{"compound": "film of niobium arsenide (001) [I41md] on tantalum arsenide (001) [I41md], fit 3", "method": "r2SCAN+rVV10", "shortest interatomic distance across the interface [Å]": 2.57, "work function difference (NbAs minus TaAs) [eV]": 0.0822}
{"compound": "Im-3m Ta(110) on Fd-3m ZnGa2O4(110)", "method": "r2SCAN+rVV10", "shortest interatomic distance across the interface [Å]": 2.10, "interface dipole barrier [eV]": 0.396}
{"compound": "P4/nmm ZrS(001) on Pnma Ca2Si(100)", "method": "r2SCAN+rVV10", "shortest interatomic distance across the interface [Å]": 2.70, "interface dipole barrier [eV]": 0.855}
{"compound": "film of TmIn3 (100) [Pm-3m] on LiAlGe (110) [F-43m]", "method": "r2SCAN+rVV10", "shortest interatomic distance across the interface [Å]": 2.75, "interface dipole barrier [eV]": -0.0267}